Calculated properties

crystal; case; functional; remark; quadrupole coupling C_Q of ¹⁷O [MHz]
amorphous In-Ga-Zn oxide (In:Ga:Zn = 1:3:6); "O atom (bonded to 1 Ga and 2 Zn; 2.80 Å from the defect) at interstitial H (charge -1; as H on metal; nearest metals Zn at 1.7 Å, Zn at 1.8 Å, Zn at 1.9 Å, Zn at 2.4 Å and Ga at 3.1 Å)"; HSE06 on r2SCAN geometries; "such values missed their lab check; a learned potential made the glass; usually not the lowest form at this charge; includes a lasting rearrangement of the glass"; 5.18
amorphous indium zinc oxide with an atomic In:Zn ratio of 1:1; O atom (bonded to 3 In and 1 Zn at 1.93 to 2.62 Å), defect-free, melt-quenched sample 7; r2SCAN with semicore states; "such values missed their lab check; a learned potential made the glass"; -3.15